DFT results

[r2SCAN meta-GGA] RhPtCu₂ intermetallic in #166: distance between the nearest rhodium and copper atoms = 2.60 Å, distance between the nearest platinum and copper atoms = 2.66 Å
[r2SCAN+U] Zn3Mn2Si4O14 in C2/c: distance between the nearest silicon and oxygen atoms = 1.61 Å, distance between the nearest manganese and oxygen atoms = 1.88 Å, distance between the nearest zinc and oxygen atoms = 1.97 Å
[r2SCAN meta-GGA] Cs₂SrAs₂O₇ in #15: distance between the nearest arsenic and oxygen atoms = 1.66 Å, distance between the nearest strontium and oxygen atoms = 2.49 Å, distance between the nearest cesium and oxygen atoms = 3.06 Å
[r2SCAN meta-GGA] Ba₃Pd₂O₇ (barium palladium oxide) in #139: distance between the nearest palladium and oxygen atoms = 1.99 Å, distance between the nearest barium and oxygen atoms = 2.68 Å
[r2SCAN+U] K₂CeInCl₈ (potassium cerium indium chloride) in #10: distance between the nearest indium and chlorine atoms = 2.43 Å, distance between the nearest cerium and chlorine atoms = 2.70 Å, distance between the nearest potassium and chlorine atoms = 3.02 Å
[r2SCAN+rVV10] BaSI in C2/m: minimum S–S interatomic distance = 2.10 Å, distance between the nearest barium and sulfur atoms = 3.12 Å, distance between the nearest barium and iodine atoms = 3.45 Å
[r2SCAN+rVV10] Y₅GeTe₅ in #12: distance between the nearest yttrium and germanium atoms = 2.87 Å, distance between the nearest yttrium and tellurium atoms = 3.01 Å
[r2SCAN meta-GGA] ThTl intermetallic in #57: distance between the nearest thorium and thallium atoms = 3.15 Å, minimum Tl–Tl interatomic distance = 3.18 Å, minimum Th–Th interatomic distance = 3.29 Å
[r2SCAN+rVV10] AgTe2Se3 in Immm: distance between the nearest silver and selenium atoms = 2.71 Å, distance between the nearest tellurium and selenium atoms = 2.84 Å
[r2SCAN meta-GGA] Ti2WZn in Fm-3m: distance between the nearest titanium and tungsten atoms = 2.72 Å, distance between the nearest titanium and zinc atoms = 2.72 Å
[r2SCAN meta-GGA] Tl₃MnO₆ (thallium manganese oxide) in #148: distance between the nearest manganese and oxygen atoms = 1.92 Å, distance between the nearest thallium and oxygen atoms = 2.22 Å
[r2SCAN meta-GGA] ThAu₂Hg intermetallic in #225: distance between the nearest gold and mercury atoms = 3.08 Å, distance between the nearest thorium and gold atoms = 3.08 Å